Computed values

Formula	Space group	System	Functional	Remark	Result
SrPd2Sb2	P4/nmm	r2SCAN structure	HSE06 + Boltzmann transport with a constant mean free path	not checked against measurements	orbital magnetoresistance with the field perpendicular to the current (three-axis average, field × mean free path = 100 T nm) 3.2 %; orbital magnetoresistance with the field perpendicular to the current (three-axis average, field × mean free path = 1000 T nm) 61 %; longitudinal orbital magnetoresistance Δρ/ρ at Bℓ = 100 T nm, averaged over three axes 1.5 %; longitudinal orbital magnetoresistance Δρ/ρ at Bℓ = 1000 T nm, averaged over three axes 17 %
GaAs (F-43m) with O on 1.56% of the As sites (3.4×10²⁰ cm⁻³)	-	periodic array of neutral dopants, at the undoped r2SCAN lattice, no spin-orbit coupling	DFT (r2SCAN)	not checked against measurements; one dopant per cell can't show mixed charge states	host-band free-carrier density normalised to the dopant density 0.00
random wurtzite Al0.833In0.167N alloy	-	-	DFT (r2SCAN)	-	a$_0$ 3.176 Å; lattice constant c 5.112 Å; average Al-N nearest-neighbor distance 1.904 Å; average In-N nearest-neighbor distance 2.117 Å
gallium nitride	-	complex of the hydrogen interstitial and a gallium monovacancy (H$_\text{i}$–V$_\text{Ga}$), net spin 1 μB at charge -1 and 0 μB at charge -2	HISS	this method missed its lab check	(2-/1-) charge transition level above the VBM 2.18 eV; (2-/1-) charge transition level below the CBM 1.88 eV
gas-phase reaction Mo(iPrCp)2H2 → Mo(iPrCp)H2 + iPrCp	-	-	a collision-limit estimate on r2SCAN-D4//PBE0-D3(BJ)	not checked against measurements; a ground state's spin is unsure	common logarithm of an upper bound on the high-pressure-limit rate constant in s⁻¹ at 200 °C -27.5; common logarithm of an upper bound on the high-pressure-limit rate constant in s⁻¹ at 300 °C -18.5; common logarithm of an upper bound on the high-pressure-limit rate constant in s⁻¹ at 400 °C -12.2
the gas-phase reaction Al(OEt)3 + H2S → Al(OEt)2(SH) + EtOH	-	-	PBE0-D3(BJ)	-	absolute wavenumber of the transition state's imaginary normal mode 656 cm⁻¹; S···H separation in the TS structure for the bond undergoing scission 1.511 Å; Al···O separation in the TS structure for the bond undergoing scission 1.784 Å; length of the incipient O-H bond at the first-order saddle point 1.407 Å; length of the incipient Al-S bond at the first-order saddle point 2.445 Å
4H-silicon carbide	-	magnesium replacing silicon (Mg$_\text{Si}$), 4H polytype, charge -2, C3v symmetry	RPBE at r2SCAN's lattice	-	average Mg–C bond length over 4 bonds to the defect Mg 2.081 Å
the fcc Cu(111) / 1 atomic plane of rock-salt TiN(001) / fcc Cu(111) junction	-	listed from the bottom up, matched at 5:3:5 surface cells, strained by up to 2.3%, each crystal's close-packed rows turned from the last one's by 14° then 14°, the two leads aligned	r2SCAN + Landauer transport	this method missed its lab check on sharp joins of pure metals; an idealized interface	area-specific resistance 0.858 fΩ m²; average reflection probability R 49.0 %; Landauer conductance per unit area 0.5710 ×10¹⁵ S/m²